[PBEsol] GeTiO3 in Amm2: volume per atom = 12.0 Å3/atom
[PET-MAD-S 1.6 (machine-learned potential)] Ti3MoAl2 in Cmmm, +1.5% biaxial strain in the (100) plane: volume per atom = 16.3 Å3/atom
[r2SCAN+D3(BJ)] NbW3S4Se4 in P-6m2: volume per atom = 19.5 Å3/atom
[r2SCAN] Mo4IrRhCu2 in P4/mmm, (001) plane strained biaxially by -3%: volume per atom = 13.7 Å3/atom